First-principles data

VASP (PBE-D3) gives CFI-framework SiO2 at 270 K and 2 bar (xenon as the only adsorbate) a heat of adsorption (−ΔH_ads) of 25.5 kJ/mol and an intracrystal diffusional barrier of 1.23 RT. VASP (PBE-D3) predicts that CAN-AlPO4 (350 K, 2.5 bar) (undiluted SF6 feed) has a heat of adsorption (−ΔH_ads) of 48.0 kJ/mol and an intracrystal diffusional barrier of 1.13 RT.